Computed values

[r²SCAN] MgAgCu(001) (space group #129), 10.0 Å slab: surface energy = 1.1 J/m2
[HSE06] Ti₂CuAl₃ (space group #166), neutral titanium antisite on the copper site, 48-atom simulation cell: density of states within about 0.4 eV of the Fermi level = 0.591 states/eV per atom
[HISS] Cs2Cd2SPo2 (space group C2/m), (010) surface, 7.1 Å film: ionization energy = 5.0 eV
[r2SCAN+rVV10] YNiAu (space group P21/c), (001) surface, 13.7 Å film: surface energy = 1.7 J/m2
[HLE17] 3R delafossite YCuO₂, hafnium-on-copper substitution, site fraction 1/7: net spin moment of the cell = 0.999 μB, largest spin moment on one atom = 0.608 μB
[LDA] InGa₇Te₃Se₅ (space group #156), tin-on-gallium substitution (site 3 of 7), site fraction 1/21 (remark: doubtful: it includes the strain energy of another functional's geometry): substitution energy = 1.3 eV
[r2SCAN+D3(BJ)-ATM] Ga₆Te₅Se, mercury-on-gallium substitution (site 2 of 6) in a sheet, site fraction 1/18 (remark: doubtful): electron affinity = 5.0 eV
[r²SCAN] Ga4AlAs2Sb3 (space group Cm), neutral Sb vacancy (next to 4 Ga), 30-atom cell: mean outward shift of the defect site's first shell of neighbours = -0.213 Å, largest shift of a host atom = 0.779 Å
[HSEsol] Cd₃HgS₃Se(010) (space group #8), 8.4 Å slab: calculated band gap = 2.3 eV
[GGA-PBEsol] aluminum nitride(110) (space group #136), 13.1 Å slab: ionization energy = 5.8 eV; vs measured: AlN (P63mc): ionisation energy = 9.5 eV (air-exposed epitaxial film, unchanged after sputter and anneal, synchrotron ARUPS)
[PET-MAD-S 1.6 (machine-learned potential)] AgRa₂ReO₆ (space group #225): volume = 16 Å³/atom
[EAM (force field)] ordered W₀.₆₂₅Mo₀.₃₇₅(110) (space group #123), 11.1 Å slab: surface energy = 2.4 J/m2
[SCAN0] Cs₂NbSBr₅ (space group #107), neutral bromine antisite on the sulfur site, 36-atom simulation cell (remark: doubtful): calculated widest gap near the Fermi level = 2.537 eV
[r2SCANh] TlGaF6 (space group R-3), Hg substituting for Tl, 1 in 4: calculated widest gap near the Fermi level = 3.188 eV, calculated gap between filled and empty levels = 0.000 eV, net spin moment of the cell = 1 μB, largest spin moment on one atom = 0.319 μB
[GGA-PBEsol] PdAuAgIn(100) (space group #119), 4.2 Å slab: surface energy = 1.2 J/m2
[HSE06] HfRh₆Ge₃P (space group #187), neutral hafnium antisite on the germanium site, 33-site supercell, all Δμ = 0 relative to the elemental phases (remark: doubtful: it includes the strain energy of another functional's geometry): defect formation energy = 0.6 eV
[r2SCAN+D3(BJ)] ZrTiSe2Te2 (space group P2/m), sheet, 3 layers: work function = 5.2 eV
[HSE06] Cd8S7Se (space group P3m1), neutral Se-on-S antisite (site 1 of 7), 48-atom cell, from the pure elements (remark: doubtful: it includes the strain energy of another functional's geometry): defect formation energy = 0.0 eV
[HSE06] RbCrI₃(100) (space group #12), 20.4 Å slab: ionization energy = 5.2 eV
[GGA-PBEsol] thallium(I) triiodide(010) (space group #62), 12.4 Å slab: ionization energy = 5.9 eV
[r2SCAN+D3(BJ)] NbSe₂IBr (space group #2) (remark: doubtful): hole mass (harmonic mean over directions) = 1.485 m_e
[r²SCAN] Ru₃IrCu₂Al₆ (space group #123), neutral oxygen in an interstitial position, 48-atom simulation cell: density of states within about 0.4 eV of the Fermi level = 0.454 states/eV per atom
[HSE06] Heusler UNi₂In: density of states within about 0.2 eV of the Fermi level = 0.963 states/eV per atom, mean Fermi velocity = 2.343 10⁵ m/s
[SOGGA] NbTi5Si6 (space group Immm), Ge substituting for Si (site 1 of 3), 1 in 12 (remark: doubtful: it includes the strain energy of another functional's geometry): substitution energy = 0.3 eV